{"formula": "Y on Hf's site near the interface of monoclinic HfO2(001) on amorphous SiO2", "case": "0.9 Å into the monoclinic HfO2 from interface 2, at a site bonded to 7 O", "xc": "DFT-r2SCAN", "remark": "one site in one model; the same calculation in HSE06 missed its lab check", "defect level (+1/-1) measured from the valence band edge of monoclinic HfO2 [eV]": 0.68}